First-principles data

When TiNi2Si2 in I4/mmm is calculated with hybrid DFT (HSE06), the elastic tensor component C33 is 313.1 GPa, the elastic tensor component C44 is 78.50 GPa, the isotropic Poisson ratio (VRH) is 0.347, the polycrystalline longitudinal sound velocity is 6.763 km s⁻¹, the polycrystalline transverse sound velocity is 3.272 km s⁻¹ and the θ_D^el is 470.1 K. When PbAt2 in P63mc is calculated with rVV10, the elastic tensor component C33 is 27.01 GPa, the elastic tensor component C44 is 8.48 GPa and the isotropic Poisson ratio (VRH) is 0.320. When K2GaO2F in P-3m1 is calculated with hybrid DFT (HSE06), the elastic tensor component C33 is 194.5 GPa, the elastic tensor component C44 is 46.36 GPa, the isotropic Poisson ratio (VRH) is 0.317, the polycrystalline longitudinal sound velocity is 5.892 km s⁻¹, the polycrystalline transverse sound velocity is 3.050 km s⁻¹ and the θ_D^el is 426.5 K. We ran DFT-PBEsol on HfNbCGa in P63mc and found that its elastic tensor component C33 is 275.8 GPa, its elastic tensor component C44 is 128.1 GPa, its isotropic Poisson ratio (VRH) is 0.234, its polycrystalline longitudinal sound velocity is 5.726 km s⁻¹, its polycrystalline transverse sound velocity is 3.373 km s⁻¹ and its θ_D^el is 452.0 K.